DFT results

compound & space group & case & functional & ²⁷Al CQ [MHz] & spin density integrated over the atom's Voronoi cell [electrons] \\
\hline
alpha-Al2O3 & R-3c & C on O's site next to Ge on Al's site, charge 0, spin 1/2, about C1 symmetry, nucleus: Al with 5 O at 1.86 to 2.05 Å and 1 C at 2.03 Å, 2.03 Å from the atom with the most spin & PBEsol on HSE06 geometries & -6.40 & 0.040 \\
wurtzite AlN & P63mc & Zn on Al's site next to a vacancy of N, charge -1, spin 1/2, about Cs symmetry, nucleus: Al with 3 N at 1.90 to 1.94 Å, 3.11 Å from the atom with the most spin, mean of 2 alike & DD-PBE0 on HSE06 geometries & 6.44 & 0.168 \\